Computed values

Calculations on the Al-N pair (Al_{In}–N_{O}) in bixbyite indium oxide (charge +2, spin 1/2, on the In site with 6 O at a mean 2.19 Å, about C1 symmetry, nucleus: In with 6 O at 2.13 to 2.36 Å, 3.34 Å from the atom with the most spin) with DD-PBE0 on HSE06 geometries yield a quadrupole coupling eQVzz/h of ¹¹⁵In of 196 MHz and a net spin on the atom (in its Voronoi cell) of 0.010 electrons.